We ran HSE06+SOC on mobile electrons in GeI2La2 (R-3m, rhombohedral) and found that its Seebeck coefficient at 900 K (doping 1e+18 per cm³) is -256 μV/K, its Seebeck coefficient at 900 K (doping 1e+19 per cm³) is -353 μV/K, its Seebeck coefficient at 900 K (doping 1e+20 per cm³) is -274 μV/K and its Seebeck coefficient at 900 K (doping 1e+21 per cm³) is -90 μV/K.
We ran HSE06+SOC on positive charge carriers (holes) in AlBi3O6 (Cmc21, orthorhombic) and found that its Seebeck coefficient at 900 K (doping 1e+18 per cm³) is 830 μV/K, its Seebeck coefficient at 900 K (doping 1e+19 per cm³) is 632 μV/K, its Seebeck coefficient at 900 K (doping 1e+20 per cm³) is 434 μV/K and its Seebeck coefficient at 900 K (doping 1e+21 per cm³) is 239 μV/K.
We ran r2SCAN+SOC on electrons in monoclinic RbTaO3 (C2/m) (remark: The electrons are so heavy that they may hop rather than move in bands, which the calculation assumes) and found that its Seebeck coefficient at 900 K (doping 1e+18 per cm³) is -723 μV/K, its Seebeck coefficient at 900 K (doping 1e+19 per cm³) is -525 μV/K, its Seebeck coefficient at 900 K (doping 1e+20 per cm³) is -325 μV/K and its Seebeck coefficient at 900 K (doping 1e+21 per cm³) is -116 μV/K.
We ran r2SCAN+SOC on positive charge carriers (holes) in UO2(H2AsO4)2·H2O (C2/c, monoclinic) (remark: The holes are so heavy that they may hop rather than move in bands, which the calculation assumes) and found that its Seebeck coefficient at 900 K (doping 1e+18 per cm³) is 770 μV/K, its Seebeck coefficient at 900 K (doping 1e+19 per cm³) is 572 μV/K, its Seebeck coefficient at 900 K (doping 1e+20 per cm³) is 373 μV/K and its Seebeck coefficient at 900 K (doping 1e+21 per cm³) is 172 μV/K.
When electrons in Ca2Bi2O7 (Imma) is calculated with HSE06+SOC, the Seebeck coefficient at 900 K (doping 1e+18 per cm³) is -484 μV/K, the Seebeck coefficient at 900 K (doping 1e+19 per cm³) is -289 μV/K and the Seebeck coefficient at 900 K (doping 1e+20 per cm³) is -119 μV/K.
When mobile electrons in corundum-type S3Tm2 is calculated with HSE, the Seebeck coefficient at 900 K (doping 1e+18 per cm³) is -783 μV/K, the Seebeck coefficient at 900 K (doping 1e+19 per cm³) is -584 μV/K, the Seebeck coefficient at 900 K (doping 1e+20 per cm³) is -386 μV/K and the Seebeck coefficient at 900 K (doping 1e+21 per cm³) is -188 μV/K.
We ran HSE06+SOC on holes in Cs2Ni3Se4 (Fmmm) and found that its Seebeck coefficient at 900 K (doping 1e+18 per cm³) is 706 μV/K, its Seebeck coefficient at 900 K (doping 1e+19 per cm³) is 508 μV/K, its Seebeck coefficient at 900 K (doping 1e+20 per cm³) is 310 μV/K and its Seebeck coefficient at 900 K (doping 1e+21 per cm³) is 115 μV/K.
We ran r2SCAN+SOC on electrons in CaAg2SiTe4 (I-42m) and found that its Seebeck coefficient at 900 K (doping 1e+18 per cm³) is -672 μV/K, its Seebeck coefficient at 900 K (doping 1e+19 per cm³) is -475 μV/K, its Seebeck coefficient at 900 K (doping 1e+20 per cm³) is -282 μV/K and its Seebeck coefficient at 900 K (doping 1e+21 per cm³) is -110 μV/K.
When mobile electrons in C6CdCs2FeN6 (Fm-3m, cubic) is calculated with r2SCAN+SOC, the Seebeck coefficient at 900 K (doping 1e+18 per cm³) is -847 μV/K, the Seebeck coefficient at 900 K (doping 1e+19 per cm³) is -649 μV/K, the Seebeck coefficient at 900 K (doping 1e+20 per cm³) is -451 μV/K and the Seebeck coefficient at 900 K (doping 1e+21 per cm³) is -255 μV/K.
When mobile electrons in IrScSi (Pnma, orthorhombic) is calculated with r2SCAN+SOC (remark: The undoped crystal's own electrons and holes change the coefficient by 10 μV/K or more up to 10²¹ per cm³ at 300 K, up to 10²¹ at 600 K and up to 10²¹ at 900 K, and the second set's often at heavier doping and lower temperature too. Those values hang on the overlap, and on giving electrons and holes the same relaxation time. HSE06 gives these bands no gap), the Seebeck coefficient at 900 K (doping 1e+18 per cm³) is -11 μV/K, the Seebeck coefficient at 900 K (doping 1e+19 per cm³) is -12 μV/K, the Seebeck coefficient at 900 K (doping 1e+20 per cm³) is -12 μV/K and the Seebeck coefficient at 900 K (doping 1e+21 per cm³) is -20 μV/K.
We ran r2SCAN+SOC on positive charge carriers (holes) in FHOZn (Pnma, orthorhombic) and found that its Seebeck coefficient at 900 K (doping 1e+18 per cm³) is 779 μV/K, its Seebeck coefficient at 900 K (doping 1e+19 per cm³) is 581 μV/K, its Seebeck coefficient at 900 K (doping 1e+20 per cm³) is 383 μV/K and its Seebeck coefficient at 900 K (doping 1e+21 per cm³) is 190 μV/K.
When holes in PbC10N2H8Br2 (C2/m) is calculated with HSE06+SOC, the Seebeck coefficient at 900 K (doping 1e+18 per cm³) is 753 μV/K, the Seebeck coefficient at 900 K (doping 1e+19 per cm³) is 555 μV/K, the Seebeck coefficient at 900 K (doping 1e+20 per cm³) is 356 μV/K and the Seebeck coefficient at 900 K (doping 1e+21 per cm³) is 150 μV/K.
We ran r2SCAN+SOC on mobile electrons in cubic F6HoKRb2 and found that its Seebeck coefficient at 900 K (doping 1e+18 per cm³) is -555 μV/K, its Seebeck coefficient at 900 K (doping 1e+19 per cm³) is -358 μV/K and its Seebeck coefficient at 900 K (doping 1e+20 per cm³) is -172 μV/K.
When positive charge carriers (holes) in Ga2S4Sb (P4/nnc, tetragonal) is calculated with r2SCAN+SOC, the Seebeck coefficient at 900 K (doping 1e+18 per cm³) is 774 μV/K, the Seebeck coefficient at 900 K (doping 1e+19 per cm³) is 575 μV/K, the Seebeck coefficient at 900 K (doping 1e+20 per cm³) is 377 μV/K and the Seebeck coefficient at 900 K (doping 1e+21 per cm³) is 181 μV/K.
When mobile electrons in orthorhombic SSn (Pnma, orthorhombic) is calculated with HSE06+SOC, the Seebeck coefficient at 900 K (doping 1e+18 per cm³) is -559 μV/K, the Seebeck coefficient at 900 K (doping 1e+19 per cm³) is -367 μV/K, the Seebeck coefficient at 900 K (doping 1e+20 per cm³) is -201 μV/K and the Seebeck coefficient at 900 K (doping 1e+21 per cm³) is -104 μV/K.
We ran HSE06+SOC on positive charge carriers (holes) in gamma-AlBaF5 (remark: The holes are so heavy that they may hop rather than move in bands, which the calculation assumes) and found that its Seebeck coefficient at 900 K (doping 1e+18 per cm³) is 912 μV/K, its Seebeck coefficient at 900 K (doping 1e+19 per cm³) is 713 μV/K, its Seebeck coefficient at 900 K (doping 1e+20 per cm³) is 515 μV/K and its Seebeck coefficient at 900 K (doping 1e+21 per cm³) is 319 μV/K.
We ran HSE06+SOC on electrons in Sc2GeS4 (Pnma) and found that its Seebeck coefficient at 900 K (doping 1e+18 per cm³) is -703 μV/K, its Seebeck coefficient at 900 K (doping 1e+19 per cm³) is -505 μV/K, its Seebeck coefficient at 900 K (doping 1e+20 per cm³) is -310 μV/K and its Seebeck coefficient at 900 K (doping 1e+21 per cm³) is -132 μV/K.
When mobile electrons in Nb2O9Sr3Zn (P-3m1, trigonal) is calculated with r2SCAN+SOC, the Seebeck coefficient at 900 K (doping 1e+18 per cm³) is -748 μV/K, the Seebeck coefficient at 900 K (doping 1e+19 per cm³) is -550 μV/K, the Seebeck coefficient at 900 K (doping 1e+20 per cm³) is -358 μV/K and the Seebeck coefficient at 900 K (doping 1e+21 per cm³) is -191 μV/K.
We ran HSE06+SOC on holes in ZnSe (R3m) and found that its Seebeck coefficient at 900 K (doping 1e+18 per cm³) is 646 μV/K, its Seebeck coefficient at 900 K (doping 1e+19 per cm³) is 448 μV/K, its Seebeck coefficient at 900 K (doping 1e+20 per cm³) is 256 μV/K and its Seebeck coefficient at 900 K (doping 1e+21 per cm³) is 105 μV/K.
We ran HSE06+SOC on mobile electrons in zinc-blende InP and found that its Seebeck coefficient at 900 K (doping 1e+18 per cm³) is -338 μV/K and its Seebeck coefficient at 900 K (doping 1e+19 per cm³) is -161 μV/K.
When electrons in BaSr3Zr4O12 (Pm) is calculated with r2SCAN+SOC, the Seebeck coefficient at 900 K (doping 1e+18 per cm³) is -712 μV/K, the Seebeck coefficient at 900 K (doping 1e+19 per cm³) is -514 μV/K, the Seebeck coefficient at 900 K (doping 1e+20 per cm³) is -321 μV/K and the Seebeck coefficient at 900 K (doping 1e+21 per cm³) is -151 μV/K.
We ran r2SCAN+SOC on mobile electrons in ordered BaZr0.125Ti0.875O3 (I4mm, tetragonal) and found that its Seebeck coefficient at 900 K (doping 1e+18 per cm³) is -630 μV/K, its Seebeck coefficient at 900 K (doping 1e+19 per cm³) is -432 μV/K, its Seebeck coefficient at 900 K (doping 1e+20 per cm³) is -236 μV/K and its Seebeck coefficient at 900 K (doping 1e+21 per cm³) is -82 μV/K.
When electrons in K3As (P63/mmc) is calculated with HSE06+SOC, the Seebeck coefficient at 900 K (doping 1e+18 per cm³) is -306 μV/K, the Seebeck coefficient at 900 K (doping 1e+19 per cm³) is -219 μV/K and the Seebeck coefficient at 900 K (doping 1e+20 per cm³) is -84 μV/K.
We ran r2SCAN+SOC on mobile electrons in Bi2Ca2Mg (Cmc21, orthorhombic) (remark: The undoped crystal's own electrons and holes change the coefficient by 10 μV/K or more up to 10¹⁸ per cm³ at 300 K, up to 10¹⁹ at 600 K and up to 10¹⁹ at 900 K, and the second set's often at heavier doping and lower temperature too. Those values hang on the gap, and on giving electrons and holes the same relaxation time. r2SCAN usually makes a gap too narrow. HSE06 gives these bands a gap of 0.20 eV) and found that its Seebeck coefficient at 900 K (doping 1e+18 per cm³) is -31 μV/K, its Seebeck coefficient at 900 K (doping 1e+19 per cm³) is -117 μV/K and its Seebeck coefficient at 900 K (doping 1e+20 per cm³) is -154 μV/K.